We ran rev-vdW-DF2 on C2H4 adsorbed on Ru(0001)-(2×2)-O with 0.25 ML O in hcp hollows (coverage 0.99 per nm², intact) and found that its d_min(C_ads-Ru_surf) is 2.29 angstrom.